{"compound": "P4/nmm CaHBr(001) on P21/c LaTaO4(100)", "method": "r2SCAN+rVV10", "work of separation [J/m2]": 0.409, "closest atomic contact across the interface [Å]": 3.17, "interfacial dipole [eV]": 0.0981}
{"compound": "interface of In₀.₆₈₇₅Ga₀.₃₁₂₅As₀.₈₁₂₅P₀.₁₈₇₅ with Al₀.₄₃₇₅In₀.₅₆₂₅P on a (001) InP substrate", "method": "HSE06 + spin-orbit coupling", "conduction band offset ΔEc (positive if lower in In₀.₆₈₇₅Ga₀.₃₁₂₅As₀.₈₁₂₅P₀.₁₈₇₅) [eV]": 0.712, "valence band offset ΔEv (positive if lower in Al0.4375In0.5625P) [eV]": 0.467, "theoretical band gap Eg of In₀.₆₈₇₅Ga₀.₃₁₂₅As₀.₈₁₂₅P₀.₁₈₇₅ [eV]": 0.660, "theoretical band gap Eg of Al0.4375In0.5625P [eV]": 1.84}